Rb2ThCl8 [C2/m] | r²SCAN+rVV10 | field gradient Vzz (Rb) -3.28 ×10²¹ V/m² | field gradient's asymmetry (Rb) 0.88 | quadrupole coupling size (Rb) 10.6 MHz | highest NQR line (Rb) 5.94 MHz | field gradient Vzz (Th) 15.9 ×10²¹ V/m² | field gradient's asymmetry (Th) 0.66
MnRuSi [Pnma] | DFT (r2SCAN) | field gradient Vzz (Mn) -0.69 ×10²¹ V/m² | field gradient's asymmetry (Mn) 0.86 | quadrupole coupling size (Mn) 5.51 MHz | highest NQR line (Mn) 1.49 MHz | field gradient Vzz (Ru) 2.88 ×10²¹ V/m² | field gradient's asymmetry (Ru) 0.71
TmMo2O7F [P2/c] | DFT (r2SCAN) | field gradient Vzz (Mo) 11.2 ×10²¹ V/m² | field gradient's asymmetry (Mo) 0.86 | quadrupole coupling size (Mo) 5.96 MHz | highest NQR line (Mo) 1.61 MHz | field gradient Vzz (F) 2.95 ×10²¹ V/m² | field gradient's asymmetry (F) 0.05
Rh4Zn2GaSn [P4/mmm] | DFT (r2SCAN) | field gradient Vzz (Sn) 0.58 ×10²¹ V/m² | field gradient's asymmetry (Sn) 0.00
ordered TlBr0.25Cl0.75 [Pmmm, orthorhombic] | r²SCAN+rVV10 | field gradient Vzz (Br) -1.09 ×10²¹ V/m² | field gradient's asymmetry (Br) 0.15 | quadrupole coupling size (Br) 8.16 MHz | highest NQR line (Br) 4.09 MHz
K2GeO3 [Cmc21] | DFT (r2SCAN) | field gradient Vzz (K) -0.88 ×10²¹ V/m² | field gradient's asymmetry (K) 0.74 | quadrupole coupling size (K) 1.28 MHz | highest NQR line (K) 0.694 MHz | field gradient Vzz (Ge) -12.0 ×10²¹ V/m² | field gradient's asymmetry (Ge) 0.65
CoRhScTi [P4mm, tetragonal] | DFT (r2SCAN) | field gradient Vzz (Rh) -1.03 ×10²¹ V/m² | field gradient's asymmetry (Rh) 0.00
La7N2Zn3 [Cmmm, orthorhombic] | DFT (r2SCAN) | field gradient Vzz (N) -0.68 ×10²¹ V/m² | field gradient's asymmetry (N) 0.56 | quadrupole coupling size (N) 0.335 MHz | highest NQR line (N) 0.298 MHz
La2SeSn [I41/amd, tetragonal] | r²SCAN+rVV10 | field gradient Vzz (La) 7.99 ×10²¹ V/m² | field gradient's asymmetry (La) 0.67 | quadrupole coupling size (La) 39.8 MHz | highest NQR line (La) 8.12 MHz | field gradient Vzz (Sn) -2.09 ×10²¹ V/m² | field gradient's asymmetry (Sn) 0.00
Hf2Zr7 [P-62m, hexagonal] | DFT (r2SCAN) | field gradient Vzz (Hf) -3.09 ×10²¹ V/m² | field gradient's asymmetry (Hf) 0.00 | quadrupole coupling size (Hf) 252 MHz | highest NQR line (Hf) 54.0 MHz
BiPd14Y [P4/mmm, tetragonal] | DFT (r2SCAN) | field gradient Vzz (Y) -1.95 ×10²¹ V/m² | field gradient's asymmetry (Y) 0.00 | field gradient Vzz (Bi) -5.10 ×10²¹ V/m² | field gradient's asymmetry (Bi) 0.00 | quadrupole coupling size (Bi) 52.1 MHz | highest NQR line (Bi) 8.68 MHz
Ca3Ga2Si2 [Immm, orthorhombic] | DFT (r2SCAN) | field gradient Vzz (Ga) 3.36 ×10²¹ V/m² | field gradient's asymmetry (Ga) 0.68 | quadrupole coupling size (Ga) 13.9 MHz | highest NQR line (Ga) 7.48 MHz | field gradient Vzz (Si) -1.09 ×10²¹ V/m² | field gradient's asymmetry (Si) 0.85
RbPb2PuBr8 [P2/m] | r²SCAN+U | field gradient Vzz (Rb) 1.43 ×10²¹ V/m² | field gradient's asymmetry (Rb) 0.72 | quadrupole coupling size (Rb) 4.60 MHz | highest NQR line (Rb) 2.49 MHz | field gradient Vzz (Pb) -8.76 ×10²¹ V/m² | field gradient's asymmetry (Pb) 0.62
AcB4Co4Y [P4/mmm, tetragonal] | DFT (r2SCAN) | field gradient Vzz (Y) -9.87 ×10²¹ V/m² | field gradient's asymmetry (Y) 0.00 | field gradient Vzz (Ac) -65.6 ×10²¹ V/m² | field gradient's asymmetry (Ac) 0.00 | field gradient Vzz (Co) 1.39 ×10²¹ V/m² | field gradient's asymmetry (Co) 0.09
La11Fe4Ga9 [Cmmm] | DFT (r2SCAN) | field gradient Vzz (Fe) 1.17 ×10²¹ V/m² | field gradient's asymmetry (Fe) 0.46
orthorhombic perovskite cesium lead chloride | r²SCAN+rVV10 | field gradient Vzz (Cs) 2.84 ×10²¹ V/m² | field gradient's asymmetry (Cs) 0.51 | quadrupole coupling size (Cs) 0.236 MHz | highest NQR line (Cs) 0.049 MHz | field gradient Vzz (Pb) 1.25 ×10²¹ V/m² | field gradient's asymmetry (Pb) 0.45
Cu(NH3)2CO3 [P21/c, monoclinic] | r²SCAN+U+rVV10 | field gradient Vzz (Cu) -10.8 ×10²¹ V/m² | field gradient's asymmetry (Cu) 0.06 | quadrupole coupling size (Cu) 57.2 MHz | highest NQR line (Cu) 28.6 MHz | field gradient Vzz (C) 2.87 ×10²¹ V/m² | field gradient's asymmetry (C) 0.24
Ag2GdSe4Y [Cmm2, orthorhombic] | DFT (r2SCAN) | field gradient Vzz (Ag) 5.70 ×10²¹ V/m² | field gradient's asymmetry (Ag) 0.06 | field gradient Vzz (Gd) -0.64 ×10²¹ V/m² | field gradient's asymmetry (Gd) 0.23 | quadrupole coupling size (Gd) 19.7 MHz | highest NQR line (Gd) 9.95 MHz
ScMg16Al12 [I-43m] | DFT (r2SCAN) | field gradient Vzz (Sc) 0.00 ×10²¹ V/m² | field gradient Vzz (Al) -0.82 ×10²¹ V/m² | field gradient's asymmetry (Al) 0.03 | quadrupole coupling size (Al) 2.90 MHz | highest NQR line (Al) 0.870 MHz
As2Fr2Si [Ibam, orthorhombic] | r²SCAN+rVV10 | field gradient Vzz (Fr) -14.5 ×10²¹ V/m² | field gradient's asymmetry (Fr) 0.80 | field gradient Vzz (Si) -0.35 ×10²¹ V/m² | field gradient's asymmetry (Si) 0.83 | field gradient Vzz (As) -16.4 ×10²¹ V/m² | field gradient's asymmetry (As) 0.97
LuTiO3Br [C2/m] | DFT (r2SCAN) | field gradient Vzz (Lu) -26.1 ×10²¹ V/m² | field gradient's asymmetry (Lu) 0.39 | quadrupole coupling size (Lu) 2207 MHz | highest NQR line (Lu) 465 MHz | field gradient Vzz (Ti) -3.39 ×10²¹ V/m² | field gradient's asymmetry (Ti) 0.82
O8P2ScSr [C2/m, monoclinic] | DFT (r2SCAN) | field gradient Vzz (Sr) -6.75 ×10²¹ V/m² | field gradient's asymmetry (Sr) 0.97 | quadrupole coupling size (Sr) 49.8 MHz | highest NQR line (Sr) 7.63 MHz | field gradient Vzz (Sc) -1.87 ×10²¹ V/m² | field gradient's asymmetry (Sc) 0.61
SrCaIn4O8 [R3m] | DFT (r2SCAN) | field gradient Vzz (Sr) -1.78 ×10²¹ V/m² | field gradient's asymmetry (Sr) 0.00 | quadrupole coupling size (Sr) 13.2 MHz | highest NQR line (Sr) 2.19 MHz | field gradient Vzz (Ca) -2.59 ×10²¹ V/m² | field gradient's asymmetry (Ca) 0.00
In2NiY [Cmcm, orthorhombic] | DFT (r2SCAN) | field gradient Vzz (Y) -4.96 ×10²¹ V/m² | field gradient's asymmetry (Y) 0.95 | field gradient Vzz (Ni) 2.86 ×10²¹ V/m² | field gradient's asymmetry (Ni) 0.60 | quadrupole coupling size (Ni) 11.2 MHz | highest NQR line (Ni) 5.93 MHz
Pd9Sn2Y [P4/mmm, tetragonal] | DFT (r2SCAN) | field gradient Vzz (Y) 0.68 ×10²¹ V/m² | field gradient's asymmetry (Y) 0.00 | field gradient Vzz (Sn) -0.87 ×10²¹ V/m² | field gradient's asymmetry (Sn) 0.00
Ba2CuF14Fe2Mg [C2/c, monoclinic] | r²SCAN+U | field gradient Vzz (Ba) -4.65 ×10²¹ V/m² | field gradient's asymmetry (Ba) 0.56 | quadrupole coupling size (Ba) 26.5 MHz | highest NQR line (Ba) 13.9 MHz | field gradient Vzz (Cu) -23.0 ×10²¹ V/m² | field gradient's asymmetry (Cu) 0.48
TlInNpCl6 [P42nm] | r²SCAN+U | field gradient Vzz (Tl) -1.90 ×10²¹ V/m² | field gradient's asymmetry (Tl) 0.68 | field gradient Vzz (In) -1.12 ×10²¹ V/m² | field gradient's asymmetry (In) 0.19 | quadrupole coupling size (In) 20.9 MHz | highest NQR line (In) 3.47 MHz
Al5W [P6322, hexagonal] | DFT (r2SCAN) | field gradient Vzz (W) 15.0 ×10²¹ V/m² | field gradient's asymmetry (W) 0.00
NiSb2Y6 [P-62m, hexagonal] | r²SCAN+rVV10 | field gradient Vzz (Ni) 6.54 ×10²¹ V/m² | field gradient's asymmetry (Ni) 0.00 | quadrupole coupling size (Ni) 25.6 MHz | highest NQR line (Ni) 12.8 MHz | field gradient Vzz (Sb) -4.07 ×10²¹ V/m² | field gradient's asymmetry (Sb) 0.00
AlB6Hf2 [P6/mmm, hexagonal] | DFT (r2SCAN) | field gradient Vzz (Hf) 6.68 ×10²¹ V/m² | field gradient's asymmetry (Hf) 0.00 | quadrupole coupling size (Hf) 544 MHz | highest NQR line (Hf) 117 MHz | field gradient Vzz (Al) 0.99 ×10²¹ V/m² | field gradient's asymmetry (Al) 0.00
Cr2MnO8Pb [C2/m, monoclinic] | r²SCAN+U | field gradient Vzz (Cr) 0.98 ×10²¹ V/m² | field gradient's asymmetry (Cr) 0.08 | quadrupole coupling size (Cr) 3.54 MHz | highest NQR line (Cr) 1.77 MHz
N3YZr2 [P-3m1, trigonal] | DFT (r2SCAN) | field gradient Vzz (Y) -3.06 ×10²¹ V/m² | field gradient's asymmetry (Y) 0.00 | field gradient Vzz (Zr) 0.56 ×10²¹ V/m² | field gradient's asymmetry (Zr) 0.00 | quadrupole coupling size (Zr) 2.39 MHz | highest NQR line (Zr) 0.716 MHz